DFT results

HSE gives tetragonal ZnAl₂GeN₄ (I4̄2m) a theoretical E_g (direct) of 4.27 eV.
r²SCAN gives tetragonal Ag₂CdSnTe₄ (I4̄) (temperature: 300) a lattice thermal conductivity along the c axis at 300 K (BTE, r2SCAN) of 1.44 W/mK.